Computed values

We ran r²SCAN+rVV10 on one He atom in Hf2Si2O5N2 glass (at rest in the lowest-energy site of one cell, centered 2.6 Å from the nearest atom of the pristine glass, shortest contact He–O 2.64 Å) (remark: a learned potential made the glass) and found that its highest harmonic vibrational wavenumber of the guest in the rigid glass is 280 cm-1, its ω_harm of the guest (2nd highest mode, fixed host) is 140 cm-1 and its ω_harm of the guest (3rd highest mode, fixed host) is 100 cm-1.

When one H2O molecule in amorphous GeSe2 (at one cell's bottleneck, centred 1.84 Å from the nearest atom of the undisturbed glass, closest contact H to Se 2.30 Å, at the transition state) is calculated with r²SCAN+rVV10 (remark: a learned potential made the glass; a lower path may be missing), the 7th highest guest harmonic frequency in the frozen-host approximation is 210 cm-1 and the 8th highest guest harmonic frequency in the frozen-host approximation is 140 cm-1.